At the SevenNet-0 (machine-learned potential) level, Co2CuRu (Imm2) (-4.5% uniaxial strain along [010]) shows an energy difference ΔE with respect to the unstrained lattice of 13.56 meV per atom and a stress along the uniaxial loading direction (positive for tension) of -8.456 GPa. At the PET-OMat-S (machine-learned potential) level, ordered Ge0.125Si0.875C (P3m1) (-2.25% uniaxial strain along [0001]) shows an energy difference ΔE with respect to the unstrained lattice of 8.950 meV per atom and a stress along the uniaxial loading direction (positive for tension) of -11.98 GPa. At the GGA-PBEsol level, GeN4Si2 (Pm) (-2.4% biaxial strain in the (001) plane) shows an energy difference ΔE with respect to the unstrained lattice of 17.02 meV per atom and a mean biaxial stress (tension positive) of -10.32 GPa. At the MEAM (force field) level, CoMn2Ni (Pmmm) (+2.25% biaxial strain in the (100) plane, other dimensions held) shows an energy difference ΔE with respect to the unstrained lattice of 13.36 meV per atom and a mean biaxial stress (tension positive) of 7.780 GPa. At the SCAN level, trigonal dilithium hexafluorozirconate (-0.5% biaxial strain in the (0001) plane) shows an energy difference ΔE with respect to the unstrained lattice of 0.442 meV per atom and a mean biaxial stress (tension positive) of -0.519 GPa. According to GFN1-xTB (tight binding), HfTi5N6 (P-1) (+1.2% biaxial strain in the (100) plane) has an energy difference ΔE with respect to the unstrained lattice of 4.106 meV per atom and a mean biaxial stress (tension positive) of 4.561 GPa. According to PET-OMat-S+D3(BJ) (machine-learned potential), tsumoite (bismuth monotelluride) (-1% biaxial strain in the (0001) plane) has an energy difference ΔE with respect to the unstrained lattice of 1.048 meV per atom and a mean biaxial stress (tension positive) of -0.493 GPa. According to SevenNet-0 (machine-learned potential), ordered Ga0.75Al0.25N (Cm) (-3% uniaxial strain along [001]) has an energy difference ΔE with respect to the unstrained lattice of 8.135 meV per atom and a stress along the uniaxial loading direction (positive for tension) of -7.495 GPa. At the rev-vdW-DF2 level, Mo4SSeTe6 (P3m1) (+1.6% biaxial strain in the (0001) plane) shows an energy difference ΔE with respect to the unstrained lattice of 5.773 meV per atom and a mean biaxial stress (tension positive) of 2.473 GPa. According to r2SCAN+D3(BJ)-ATM, chalcopyrite CuGaTe2 (I-42d) (-0.8% biaxial strain in the (001) plane) has an energy difference ΔE with respect to the unstrained lattice of 0.914 meV per atom and a mean biaxial stress (tension positive) of -0.660 GPa. According to GGA-PBE, marcasite-type iron diselenide (Pnnm) (+2% biaxial strain in the (010) plane, other dimensions held) has an energy difference ΔE with respect to the unstrained lattice of 11.79 meV per atom and a mean biaxial stress (tension positive) of 5.539 GPa. According to PET-MAD-S 1.6 (machine-learned potential), Ag7In3 (P3m1) (-1.6% uniaxial strain along [0001]) has an energy difference ΔE with respect to the unstrained lattice of 0.860 meV per atom and a stress along the uniaxial loading direction (positive for tension) of -0.852 GPa. According to PET-OMAD-S (machine-learned potential), GaInS3 (R3c) (+1.6% biaxial strain in the (0001) plane, other dimensions held) has an energy difference ΔE with respect to the unstrained lattice of 6.331 meV per atom and a mean biaxial stress (tension positive) of 3.057 GPa. At the MACE-MPA-0 (machine-learned potential) level, TaAs (I41md) (+1% biaxial strain in the (001) plane) shows an energy difference ΔE with respect to the unstrained lattice of 4.536 meV per atom and a mean biaxial stress (tension positive) of 4.147 GPa. At the PBE+D3(BJ) level, a free-standing 2D crystal of InSbTe3 (+3.2% biaxial strain in its plane) shows an energy difference ΔE with respect to the unstrained lattice of 13.03 meV per atom and a mean in-plane stress (σ_xx + σ_yy)/2 (negative in compression) of 2.126 N/m. At the MACE-MPA-0+D3(BJ) (machine-learned potential) level, 4H-tin(IV) selenide (P6_3mc) (-4.5% biaxial strain in the (0001) plane) shows an energy difference ΔE with respect to the unstrained lattice of 43.65 meV per atom and a mean biaxial stress (tension positive) of -6.588 GPa.